1. SiH(CH₃)₃ adsorbate on Ir(111) precovered with acetylacetonate (acac) at an areal density of 3.1 nm⁻², 1.61 nm² cell, acac: acetylacetonate: optB88-vdW//rev-vdW-DF2 (remark: the same calculation in rev-vdW-DF2 missed its lab check on clean surfaces; it may split as it lands; the layer has a lower arrangement that the search missed; the search may have missed a lower arrangement of the layer; the clean surface's cell may differ in width) adsorption energy relative to that on the clean surface (positive = destabilized) 0.06 eV
2. H₂(ads) on Ru(101̄5) at a preadsorbed dmpd coverage of 1.8 nm⁻², 1.69 nm² cell, dmpd: 2,4-dimethylpentadienyl: RPBE//rev-vdW-DF2 (remark: the same calculation in rev-vdW-DF2 missed its lab check on clean surfaces; an adsorbed state may be short-lived; it may split as it lands; the clean surface's cell may differ in width) adsorption energy relative to that on the clean surface (positive = destabilized) 0.10 eV
3. Ti(CH₃)Cl₃ adsorbed on an aluminum-terminated Al₃Ti(110) slab precovered with 17.1 hydrogen atoms per nm², simulation cell of 1.4 nm² in the surface plane: rev-vdW-DF2 (remark: this method missed its lab check on clean surfaces; the search may have missed a lower arrangement of the layer; it binds differently on the clean surface) adsorption energy relative to that on the clean surface (positive = destabilized) 1.24 eV
4. H₂O(ads) on Rh(211) precovered with cyclopentadienyl (Cp) groups at 1.7 per nm², simulation cell of 1.78 nm² in the surface plane: rev-vdW-DF2 (remark: this method missed its lab check on clean surfaces; the search may have missed a lower arrangement of the layer; the clean surface's cell may differ in width) adsorption energy relative to that on the clean surface (positive = destabilized) 0.02 eV
5. SiH₄ adsorption on the Ru/Si-terminated CsCl-type RuSi(110) surface bearing 7.2 Cl per nm², simulation cell of 0.97 nm² in the surface plane: rev-vdW-DF2 (remark: this method missed its lab check on clean surfaces; the surface itself rearranges; the layer rearranges into a higher form than its reference, and a lower one may exist; an adsorbed state may be short-lived; it may split as it lands) adsorption energy relative to that on the clean surface (positive = destabilized) 0.60 eV
6. SiH₃CH₃ adsorbed on a silicon-terminated NbSi₂(101̄2) slab precovered with 5.2 iodine atoms per nm², simulation cell of 1.53 nm² in the surface plane: optB88-vdW//rev-vdW-DF2 (remark: the same calculation in rev-vdW-DF2 missed its lab check on clean surfaces; the surface itself rearranges; an adsorbed state may be short-lived; it binds differently on the clean surface) adsorption energy relative to that on the clean surface (positive = destabilized) 0.19 eV
7. CHOH(ads) on C₆H₆-precovered Mo(321) with a C₆H₆ areal density of 1.2 × 10^14 cm⁻², simulation cell of 1.67 nm² in the surface plane: rev-vdW-DF2 (remark: this method missed its lab check on clean surfaces; the clean surface's cell may differ in width) adsorption energy relative to that on the clean surface (positive = destabilized) 0.05 eV
8. AlCl₃(ads) on (Al,Ni)-terminated NiAl(110) with CO(ads) already present at 8.5 nm⁻², simulation cell of 0.94 nm² in the surface plane: rev-vdW-DF2 (remark: this method missed its lab check on clean surfaces; it binds differently on the clean surface) adsorption energy relative to that on the clean surface (positive = destabilized) 1.02 eV
9. atomic H adsorbed on Al-terminated RuAl(100) precovered with 1.9 dmbd per nm², 1.61 nm² cell, dmbd: 2,3-dimethylbutadiene: r²SCAN+rVV10//rev-vdW-DF2 (remark: the same calculation in rev-vdW-DF2 missed its lab check on clean surfaces; the clean surface's cell may differ in width) adsorption energy relative to that on the clean surface (positive = destabilized) -0.34 eV
10. Si₂H₆(ads) on (Ni,Si)-terminated NiSi(111) with PF₃(ads) already present at 2.6 nm⁻², simulation cell of 1.16 nm² in the surface plane: rev-vdW-DF2 (remark: this method missed its lab check on clean surfaces; an adsorbed state may be short-lived; it binds differently on the clean surface) adsorption energy relative to that on the clean surface (positive = destabilized) 0.06 eV
11. Si₃H₈(ads) on TiSi₂(111) (C54 phase, Si-terminated, precovered with N(CH₃)₂ at 3.7 × 10¹⁴ cm⁻²), simulation cell of 1.36 nm² in the surface plane: RPBE//rev-vdW-DF2 (remark: the same calculation in rev-vdW-DF2 missed its lab check on clean surfaces; an adsorbed state may be short-lived; it may split as it lands; it binds differently on the clean surface) adsorption energy relative to that on the clean surface (positive = destabilized) -0.18 eV
12. SiCl₄ on the Ni-terminated (100) surface of δ-Ni₂Si (axes b < a < c) bearing 2.9 CH₂CHCH₂ species per nm², simulation cell of 1.05 nm² in the surface plane: optB88-vdW//rev-vdW-DF2 (remark: the same calculation in rev-vdW-DF2 missed its lab check on clean surfaces; it binds differently on the clean surface) adsorption energy relative to that on the clean surface (positive = destabilized) 0.33 eV